First-principles data

* bare Ru(0001), reaction Ru(tmm)(CO)3 → C7H5O3Ru* + H* (by C-H scission; Ru(tmm)(CO)3 = tricarbonyl(trimethylenemethane)ruthenium) at a full inhibitor layer of imidazole (bound by imidazole → C3H3N2* + ½ H2; 4.4 per nm²), less one molecule per cell,, 1.57 nm² cell: r2SCAN+rVV10 r‡(C–H) for the reacting atoms 1.52 Å, r‡(H–Ru) for the reacting atoms 1.65 Å, r‡(C–Ru) for the reacting atoms 2.20 Å
* bare Cu(111), reaction Ru(EtCp)2 → C14H17Ru* + H* (by C-H scission; Ru(EtCp)2 = bis(ethylcyclopentadienyl)ruthenium) at a full inhibitor layer of 1,2,4-triazole (bound by triazole → C2H2N3* + ½ H2; 5.4 per nm²), 1.48 nm² cell: r2SCAN+rVV10 (remark: the inhibitors move aside, over an unknown barrier) r‡(C–H) for the reacting atoms 1.89 Å, r‡(H–Cu) for the reacting atoms 1.77 Å, r‡(C–Cu) for the reacting atoms 2.18 Å
* bare TiC(100), reaction Ru(EtCp)2 → C14H17Ru* + H* (by C-H scission; Ru(EtCp)2 = bis(ethylcyclopentadienyl)ruthenium) at a full inhibitor layer of butanethiol (bound by BuSH → C4H9S* + H*; 2.5 per nm²), less one molecule per cell,, 1.21 nm² cell: r2SCAN+rVV10 (remark: an unconfirmed saddle) r‡(C–H) for the reacting atoms 1.37 Å, r‡(H–Ti) for the reacting atoms 2.06 Å, C–C distance at the reaction center in the transition-state structure 1.51 Å
* pristine W(110), reaction MoO2(acac)2 → C10H13MoO6* + H* (by C-H scission; MoO2(acac)2 = bis(acetylacetonato)dioxomolybdenum) at a full inhibitor layer of bis(dimethylamino)dimethylsilane (bound by SiMe2(NMe2)2 → SiC4H12N* + C2H6N*; 1.3 per nm²), less one molecule per cell,, simulation cell cross-section 1.48 nm²: r2SCAN+rVV10 r‡(C–H) for the reacting atoms 1.46 Å, r‡(H–W) for the reacting atoms 1.82 Å, r‡(C–W) for the reacting atoms 2.34 Å
* pristine Rh(111), reaction Ru(EtCp)2 → C14H17Ru* + H* (by C-H scission; Ru(EtCp)2 = bis(ethylcyclopentadienyl)ruthenium) at a full inhibitor layer of aniline (bound by aniline → C6H6N* + ½ H2; 3.0 per nm²), simulation cell cross-section 0.99 nm²: r2SCAN+rVV10 (remark: r2SCAN+rVV10's magnetism here may be an artefact) r‡(C–H) for the reacting atoms 1.66 Å, r‡(H–Rh) for the reacting atoms 1.70 Å, r‡(C–Rh) for the reacting atoms 2.09 Å